First-principles data

We ran r2SCAN meta-GGA on Sn4AgPt3 (P-3m1, trigonal) and found that its bulk modulus is 110 GPa.
When Pt3CdO6(021) (Cmmm, orthorhombic) (on: cation) is calculated with r2SCAN meta-GGA, the adsorption energy of H2O on a metal or metalloid ion is -1.16 eV, the adsorption energy of NH3 on a metal or metalloid ion is -1.82 eV and the adsorption energy of H2O on a metal or metalloid ion less that of NH3 is 0.66 eV.
We ran r2SCAN+U on FeMoB2O6(10-14) (R-3, rhombohedral) (on: cation) and found that its adsorption energy of CO on a metal or metalloid ion is -1.09 eV, its adsorption energy of H2O on a metal or metalloid ion is -1.56 eV and its adsorption energy of CO on a metal or metalloid ion less that of H2O is 0.47 eV.
We ran r2SCAN meta-GGA on MoTiTe (I4/mmm, tetragonal) and found that its formation energy is -0.25 eV per atom.
We ran r2SCAN+rVV10 on In2Li2GeSe6(11-1) (Cc, monoclinic) and found that its surface energy is 0.46 J/m².
When HfTiIr2Pt4 (I4/mmm) is calculated with r2SCAN meta-GGA, the shear modulus is 141 GPa and the Young's modulus is 362 GPa.
We ran r2SCAN meta-GGA on RuMn4SiB2(310) (I4/mcm, tetragonal) and found that its work function is 4.36 eV.
When Li20Sr10GeSi8O40(001) (P1, triclinic) is calculated with r2SCAN meta-GGA, the surface energy is 0.91 J/m².
We ran r2SCAN+rVV10 on InTlCl2 (P2_13, cubic) and found that its magnetic moment is 0.00 μB per atom.
We ran r2SCAN meta-GGA on bismuth platinate pyrochlore and found that its magnetic moment is 0.00 μB per atom.
We ran r2SCAN meta-GGA on the (21-30) surface of LaNi2Zn3 (P6/mmm) (no spin) and found that its surface energy is 1.29 J/m².
We ran r2SCAN meta-GGA on Zr4HfMgN6 (R-3m, rhombohedral) and found that its volume is 11.8 Å³ per atom.